Compound	Symmetry	System	Theory	Atomic magnetic moment of fluorine [μ_B]
Co	Fm-3m, No. 225	F off-centre on a vacant Co site, supercell, N_sites = 108	DFT (r2SCAN)	0.08